Task: estimate the HSE06 hybrid DFT result for SrHfAu2 [P4/mmm].
Answer: theoretical band gap 0.0 eV

Task: estimate the PET-OMat-S (machine-learned potential) result for B4P3Sb [P3m1, trigonal] (remark: without LO-TO splitting).
Answer: highest zone-center phonon 757 cm⁻¹

Q: What does AM05 give for Ag2ZnGeSeTe3 [Cm, monoclinic] (remark: doubtful: it includes the strain energy of another functional's geometry)?
A: The formation energy is -0.1 eV per atom.

As measured, unstrained HgS (cinnabar (alpha), P3121) has a band gap of 2.1 eV (direct).
Q: What does r²SCAN+D3(BJ) give for cinnabar (mercury sulfide) [P3_221, trigonal] (+3% biaxial strain in the (0001) plane) (remark: doubtful: two programs disagree under rev-vdW-DF2)?
A: The theoretical band gap is 1.9 eV.

Task: estimate the r²SCAN+SOC result for Zr2TaNbGe2 [Immm].
Answer: density of states within about 0.2 eV of the Fermi level 0.456 states/eV per atom

Task: estimate the r²SCAN+D3(BJ) result for Zr2SnS2Se4 [P3m1].
Answer: density 5.087 g/cm³, mean distance to the nearest neighbour 2.640 Å, lattice constant a 3.752 Å, lattice constant c 18.24 Å and mean distance from the Sn site to its 6 nearest neighbours 2.644 Å

Task: estimate the WC result for Mg5CdO6 [P4/mmm].
Answer: theoretical band gap 1.4 eV

Task: estimate the r2SCAN meta-GGA result for Ti3Pd5 [P4/mmm, tetragonal] (+1.6% biaxial strain in the (110) plane).
Answer: lowest optical phonon at the zone centre (negative if imaginary) 59.80 cm⁻¹

Task: estimate the DFT (PBEsol) result for InAlSe3 [Cc, monoclinic].
Answer: volume 27 Å³ per atom

Q: What does Vashishta (force field) give for wurtzite InP [P63mc] (+1.5% uniaxial strain along [1-100], other dimensions held)?
A: The energy relative to the unstrained cell is 1.874 meV/atom and the uniaxial stress, positive in tension is 1.534 GPa.

Task: estimate the r2SCAN meta-GGA result for Pb3ZnSTe3 [R3m, rhombohedral] (remark: doubtful: the gap is so narrow that the bands may be inverted).
Answer: electron effective mass 0.15 electron masses

Q: What does DFT (PBEsol) give for ordered InP0.8As0.2 [I-4m2, tetragonal]?
A: The elastic constant C13 is 50.77 GPa, the elastic constant C33 is 90.80 GPa, the elastic constant C44 is 41.18 GPa, the Poisson's ratio (Hill average) is 0.292, the Vickers hardness (empirical estimate) is 4.689 GPa and the longitudinal speed of sound in a polycrystal is 4.621 km/s.